| crystal | space group | system | method | remark | result |
|---|---|---|---|---|---|
| bare InAs(110) | - | C atom (in CH3; bonded to 3 H, and to In of the surface) of the adsorbed product of the step InMe3 → InMe2* + Me*, coverage 0.64 per nm² | r2SCAN ΔSCF on r2SCAN+rVV10 geometries | not checked against measurements; the product may have lower forms | EB(C 1s) − EB(C 1s, C bonded to 3 H and In in gas-phase InMe3) -1.58 eV; initial-state term of the C 1s BE shift, ref. C bonded to 3 H and In in gaseous InMe3 0.33 eV; final-state component of the C 1s XPS shift relative to C with 3 H and In neighbors in gaseous trimethylindium -1.91 eV |
| α-cristobalite SiO2(101) surface with 4.9 single silanol groups per nm² | - | band of the O-H stretch of hydrogen-bonded OH bonded to Si (the lower in wavenumber of 2 such; one mode per cell) at the reacting site after the step O-Ru(C5H5)(CO)2* + H2O → O-Ru(OH)(CO)2* + CpH (earlier: RuCpEt(CO)2 binds at O-H and loses Et as C2H6), cell covering 1.6 square nanometres | rev-vdW-DF2 | such values missed their lab check in r2SCAN+rVV10; the product may have lower forms | harmonic wavenumber 2635 cm⁻¹ |
| cubic Y2O3 | Ia-3 | Zr on Y's site next to Zr on Y's site, charge -1, spin 1/2, on the Y site with 6 O at a mean 2.28 Å and the Y site with 6 O at a mean 2.28 Å, about C1 symmetry, nucleus: Zr with 6 O at 2.10 to 2.81 Å, part of the defect, 3.49 Å from the atom with the most spin | r2SCAN on HSE06 geometries | hardly checked against measurements for such a metal; the orbital term is left out, and may be large; the isotropic part lacks core polarization; in a test radical the isotropic part was over 25% off the all-electron value | axial hyperfine parameter b of ⁹¹Zr (defined by A∥ = a + 2b) 0.40 MHz |
| bare cubic TaN(100), distorted | - | surface Ta atom (bonded to 5 N, and to C of the adsorbate; 0.5 Å below the adsorbate-free surface's top heavy atom; one of 2 alike) beside intact adsorbed pyrrole, coverage 0.65 per nm² | r2SCAN on r2SCAN+rVV10 geometries | the thin slab distorts; the surface is metastable, as it has a lower form | Ta Bader charge (ground state) 1.92 e; q_Bader(Ta) with the core hole (hole charge included) 1.41 e; range of initial-state Ta 4f7/2 core-level shifts among like atoms (max − min) 0.18 eV |
| a-Si3N4 with 4.3 NH2/nm² and 4.3 NH/nm² | - | O atom (in C11H20O2; bonded to H and C; donating an H bond to O) of reacted 2,2,6,6-tetramethyl-3,5-heptanedione (enol) (inserted into a surface Si-N bond), coverage = 0.43/nm2 | r2SCAN ΔSCF on r2SCAN+rVV10 geometries | not checked against measurements; one small patch, and a learned potential made the glass; the surface is metastable, as it has a lower form; other products may be lower | core-level O 1s binding-energy shift (relative to O bonded to H and C in gaseous Hthd) -1.52 eV; initial-state part of the O 1s shift (relative to O bonded to H and C in gaseous Hthd) -0.81 eV; final-state (screening) part of the O 1s shift (relative to O bonded to H and C in gaseous Hthd) -0.71 eV |
| amorphous 3:2:1 indium-gallium-zinc oxide | - | O atom (neighbours Ga at 1.87 Å (which has 4 O), Ga at 1.93 Å (4 O), In at 2.13 Å (6 O); 1.46 Å from the defect) at an O vacancy (charge +2; the missing O was bonded to 1 In and 2 Ga; nearest metals Ga at 1.7 Å, In at 2.4 Å, Ga at 2.9 Å, Ga at 3.0 Å and In at 3.4 Å), 1 eV smearing, energy calibration from the experimental ZnO peak position | r2SCAN with half a core hole | not checked against measurements; a learned potential made the glass; includes a lasting rearrangement of the glass | O K-edge XANES peak cross-section (only peak) 1.35 Mb |
| cubic Ta | Im-3m | Li hopping between interstitial positions | RPBE on r2SCAN geometries | not checked against measurements; too small to resolve in some methods; activation energies built on it missed their lab check | migration barrier in all three dimensions -0.01 eV |
| cubic tantalum carbide (TaC) | Fm-3m | interstitial Nb (Nb_i) | optB86b-vdW on r2SCAN geometries | not checked against measurements | dissolution energy of Nb, referenced to bulk Nb 11.63 eV |
| HCHO* → CH2* + O* on Rh(111) precovered with 3.0 PF3/nm² | - | 1.01 nm² of surface per periodic cell | harmonic transition-state theory on rev-vdW-DF2 | this method missed its lab check on clean surfaces' barriers; any barrier to entering the layer is left out | log10 γ (reaction probability per gas-phase collision with the surface, no blocking by the layer, 300 °C) -3.5 |
| van der Waals bilayer of monolayer GaSe-type AlS on polar monolayer α-In2Se3-type Ga2S3 | - | 1×1-on-1×1 cell matching, polar layer strained to fit, polarization pointing away from the AlS overlayer (GaSe type) on its sixfold side | rev-vdW-DF2 with spin-orbit coupling | not checked against measurements | valence band offset (GaSe-type AlS's edge minus the polar layer's) 0.470 eV; valence band edge of GaSe-type AlS relative to the vacuum below the polar layer -4.961 eV; conduction band offset (GaSe-type AlS's edge minus the polar layer's) 0.847 eV; conduction band edge of GaSe-type AlS relative to the vacuum below the polar layer -2.873 eV |
| hydrogenated amorphous silicon carbide (a-SiC:H, 42 at.% H, Si40C44H60 cell) | - | reaction Si-C + HBr → Si-Br + H-C of one molecule with one Si-C bond, reacting bond 1.88 Å long, chosen for a low transition-state energy, attacked atom Si bonded to 3 C and 1 Si, leaving atom C bonded to 2 H and 2 Si, angles 111°, 111° and 112° to the bond | rev-vdW-DF2 on r2SCAN+rVV10 geometries | the same calculation in r2SCAN+rVV10 missed its lab check on reaction energies; the glass is a bond-switching model | reaction energy relative to the gas-phase molecule and the pristine glass (negative = exothermic) -0.65 eV |
| individual In atom on the (100) surface of W | - | - | r2SCAN+rVV10 | the slab's magnetism may be an artefact | shortest adatom–W bond length at the global-minimum site 2.85 Å; vertical distance above the outermost atom of the clean surface, at the minimum-energy site 1.64 Å; Bader charge at the most stable site -0.19 e; absolute Hirshfeld spin moment of the adatom at its most stable site 0.00 Bohr magnetons |
| Ga-Zn-O in the amorphous phase (Ga:Zn at. ratio 1:5) | - | Zn atom (with a share of the trapped electrons; neighbours O at 2.03, 2.05 and 2.05 Å; nearest metal Zn at 2.54 Å; 1.27 Å from the defect) at an O vacancy (charge 0; the missing O was bonded to 4 Zn; nearest metals Zn at 1.3 Å, Zn at 1.7 Å, Zn at 1.8 Å, Zn at 2.9 Å and Zn at 3.5 Å) | r2SCAN ΔSCF | not checked against measurements; a learned potential made the glass | ΔEB(Zn 2p) with respect to the pristine-film Zn average -0.16 eV |
| adsorbate-free Ir(111) | - | N atom (bonded to 2 C and Hf) of intact adsorbed HfCp(NMe2)3, coverage = 0.98/nm2 | r2SCAN on r2SCAN+rVV10 geometries | partly dissociated, with a bond stretched by over 18% | N Bader charge (ground state) -1.29 e |
| gas-phase protolysis Hf(N(CH3)2)3Cp + HI → Hf(N(CH3)2)3I + CpH | - | - | ωB97X-D3(BJ) | - | change in entropy from reactants to products at 298 K and 1 bar 30.0 J/(mol K); ZPE correction to ΔH_rxn 10.7 kJ mol⁻¹ |
| amorphous In-Zn oxide (In:Zn = 1:5) | - | O atom (bonded to 4 Zn; 2.20 Å from the defect) at interstitial H (charge -1; as a hydroxyl; nearest metals Zn at 2.2 Å, Zn at 2.3 Å, Zn at 2.4 Å, Zn at 2.4 Å and Zn at 2.5 Å) | r2SCAN | not checked against measurements; a learned potential made the glass; metals trap two of the electrons, and in HSE06 such forms are almost never as stable as charge +1; includes a lasting rearrangement of the glass; without the cell's charged background, about 0.2 eV higher per unit of positive charge; with the core hole its sign may differ | initial-state O 1s core-level binding energy shift relative to the O average in the defect-free film 0.06 eV; change in the atom's initial-state O 1s binding energy on introducing the defect -0.53 eV |
| individual Au atom on the (0001) surface of Zr | - | - | transition-state theory on r2SCAN+rVV10 with PBEsol's prefactor | this method missed its lab check on barriers; the slab's magnetism may be an artefact; only a scale, as the barrier is under 3 kT | jump rate per path along the easiest diffusion direction at 400 °C 1.1e+11 s⁻¹ |
| diffusion of Cl along a Σ9 (114)[1-10] symmetrical tilt grain boundary in body-centred cubic Mo | - | - | RPBE | the same calculation in r2SCAN missed its lab check | diffusion activation energy along [1-10], including any defect formation 1.23 eV; diffusion activation energy along [22-1], including any defect formation 2.81 eV; activation energy difference relative to bulk diffusion, along the easiest direction -1.77 eV; minimum Qgb plus segregation energy, relative to lattice diffusion -3.99 eV |
| gas-phase reaction InF3 + CH3OH → In(CH3O)F2 + HF | - | - | collision-limit rate theory on ωB97M-V//ωB97X-D3(BJ) | this method missed its lab check on rates; no saddle was found, and the real rate may be far lower | upper limit to log10 of the reaction efficiency k/k_coll at 300 °C (high-pressure limit) -2.6; upper limit to log10 of the reaction efficiency k/k_coll at 400 °C (high-pressure limit) -2.3 |
| monoclinic HfO2 | P21/c | N on O's site next to Sr on Hf's site, in its lowest form at each charge | HSE06 | the supercell may bias an open shell's anisotropy; not checked against measurements | lowest principal value of the elastic dipole tensor for q = +2, EF = E_VBM (positive = expansive) 12.2 eV; middle eigenvalue of the elastic dipole tensor, charge state +2, EF at the valence band maximum (positive for lattice expansion) 20.1 eV; highest principal component of the elastic dipole tensor, P_max (charge state +2, Fermi level at the valence band maximum, positive for expansion of the host) 22.4 eV |
| In-Ga-O in the amorphous phase (In:Ga at. ratio 1:1) | - | O atom (bonded to 2 In and 2 Ga at 1.85 to 2.31 Å), defect-free, melt-quenched sample 8 | LAK on r2SCAN geometries | such values missed their lab check; a learned potential made the glass | ¹⁷O quadrupole coupling constant (C_Q) -1.63 MHz |
| clean (111)B surface of GaAs with 2×2 reconstruction | - | reaction Zn(CH3)2(g) → ZnCH3* + CH3* (dissociative adsorption) at two atoms of one trimer (bare As and bare As), cell cross-section 1.66 nm² parallel to the surface | transition-state theory on HSE06-D3(BJ)//r2SCAN+rVV10 | r2SCAN+rVV10 missed its lab check on barriers | decadic logarithm of the rate per available site in 1/s, from the gas phase over the barrier, at 1 Torr and 400 °C -1.3; decadic logarithm of the rate per available site in 1/s, from the gas phase over the barrier, at 1 Torr and 550 °C -0.8; decadic logarithm of the rate per available site in 1/s, from the gas phase over the barrier, at 1 Torr and 700 °C -0.3; log10 of the surface reaction rate constant in s⁻¹, starting from the adsorbed state, at 400 °C 6.4; log10 of the surface reaction rate constant in s⁻¹, starting from the adsorbed state, at 550 °C 7.5; log10 of the surface reaction rate constant in s⁻¹, starting from the adsorbed state, at 700 °C 8.3 |
| gaseous PEt3 | - | name: triethylphosphine | G0W0@ωB97X-D3(BJ)//ωB97X-D3(BJ) | not checked against measurements | vertical ionization energy from occupied level 10 (counted from the HOMO, degenerate levels as one) 20.2 eV; vertical ionization energy from occupied level 11 (counted from the HOMO, degenerate levels as one) 21.4 eV; vertical ionization energy from occupied level 12 (counted from the HOMO, degenerate levels as one) 24.1 eV; vertical ionization energy from occupied level 13 (counted from the HOMO, degenerate levels as one) 24.8 eV |
| H3O⁺-assisted hydrolysis of Si(OSiH3)(OH)2–OSiH3 (a cluster mimicking SiO2) at the Si–O bond in water | - | cluster-continuum, 1 added explicit waters, etchant at 1 M, addition–elimination via an adduct | ωB97M-V/C-PCM//B3LYP-D4 | this method missed its lab check; with so few waters the separated reactants lie too high, so the etchant seems too reactive | free energy of the pre-reaction complex with respect to the isolated reactants at 25 °C 21.3 kJ mol⁻¹; G(adduct intermediate) − G(separated reactants) at 25 °C 66.7 kJ mol⁻¹; relative Gibbs energy of TS2 (Si-O cleavage and H transfer, 25 °C, separated reactants = 0) 72.8 kJ mol⁻¹; relative free energy of the product complex (PC) at 25 °C, with the sum of the isolated reactants set to zero 49.6 kJ mol⁻¹ |
| 4H-SiC | P63mc | Cl-for-C substitution neighboring a C antisite on the Si site (ClC–CSi), 4H crystal, complex on hexagonal (h) silicon and cubic (k) carbon sites, Q = +2, electron spin 1/2, roughly Cs geometry | PBEsol on HSE06 geometries | - | total spin population on the C atoms 0.65 electrons; total spin population on the Cl atoms 0.02 electrons; total spin population on the Si atoms 0.33 electrons |
| amorphous 10:1:1 indium-gallium-zinc oxide | - | H on metal at an O vacancy holding two H (charge +2) | r2SCAN | such values missed their lab check, which had only other elements; a learned potential made the glass; some sites include a lasting rearrangement of the glass | ²H nuclear quadrupole coupling constant C_Q (mean absolute value, 7 sites) 0.053 MHz; min abs(C_Q) for ²H over 7 sites 0.021 MHz; largest absolute ²H quadrupole coupling constant C_Q among 7 sites 0.074 MHz; 1σ scatter of absolute ²H C_Q values over 7 sites 0.020 MHz |
| Al(CH3)2 on CO-covered, Al-terminated RuAl(100) (CO coverage 11.2 nm⁻²) | - | 1.07 nm² of surface per periodic cell | rev-vdW-DF2 | this method missed its lab check on clean surfaces; the layer rearranges into a higher form than its reference, and a lower one may exist; an adsorbed state may be short-lived | formation energy with Al(s), CH4(g) and H2(g) as reference states 2.17 eV |
| alpha-Al2O3 | R-3c | Ge on Al's site, net spin 1 μB at charge -2 and 0 μB at charge -3 | HSE06 | one charge is never the lowest (negative U) | generalized coordinate change ΔQ, charge states -2/-3 3.46 amu^½ Å; maximum ionic displacement between the -2 and -3 charge states 0.59 Å |
| reaction Hf(MeCp)* → Hf* + (MeCp)* on Hf/N-terminated HfN(100) | - | - | harmonic transition-state theory on RPBE//rev-vdW-DF2 | DFT didn't follow the whole path | log10 of the forward rate coefficient in s⁻¹ at 200 °C -8.4; log10 of the forward rate coefficient in s⁻¹ at 300 °C -4.8; log10 of the forward rate coefficient in s⁻¹ at 400 °C -2.2; log10(k_rev/s⁻¹) at 300 °C, per site at unit coverages 10.4 |
| Te-doped 2H-WSe2 (P63/mmc) with 2.08% of Se sites substituted (6.7×10²⁰ cm⁻³) | - | bulk layered phase, periodic dopants (q = 0), cell fixed to the undoped r2SCAN+rVV10 lattice | r2SCAN+rVV10 | not checked against measurements | mean Δa/a0 (free cell) 0.205 %; fractional change in the c lattice constant if the supercell were relaxed 0.348 %; linear strain transverse to c on releasing the cell constraint 0.133 %; linear lattice dilation per unit dopant density 3.04 Å3; computed ΔEg from dopant-induced strain only 0.015 eV |
| Sb2Te3 | - | primary Te recoil, tetradymite, CN = 6 (Sb), 140-atom cell, T = 0 K, r2SCAN+rVV10 cell parameters, knock-on direction ≈3° off [11-20] and 45° off the line to a bonded neighbour, straight path missing the Te atom 4.3 Å ahead by 0.2 Å, E_PKA = 22.6 eV, single trajectory | PBEsol on r2SCAN geometries | not checked against measurements; may depend on the cell's size, as an interstitial ended nearer an image of its vacancy | stored energy E_stored of the displacement damage after structural relaxation 3.65 eV |
| In-Ga-O in the amorphous phase (In:Ga at. ratio 3:1) | - | Ga atom (bonded to 4 O; 3.74 Å from the defect) at an O vacancy holding one H (charge +1; as H on metal; the missing O was bonded to 3 In and 1 Ga; nearest metals In at 2.1 Å, In at 2.1 Å, Ga at 2.4 Å, In at 2.6 Å and In at 3.6 Å) | r2SCAN | such values missed their lab check; a learned potential made the glass | ⁷¹Ga quadrupole coupling constant (C_Q) 17.2 MHz; ηQ 0.13 |